GaNpOs (Imma) by PBE → largest atomic moment 3.13 μB, magnetisation 0.00 T, size of the spin polarisation at Fermi level 0.0 %, lead of parallel spins over the best other order -3 meV per magnetic atom
FeO5PV (C2/c) by r²SCAN+U → largest atomic moment 3.52 μB, magnetisation 0.26 T, lead of parallel spins over the best other order -4 meV per magnetic atom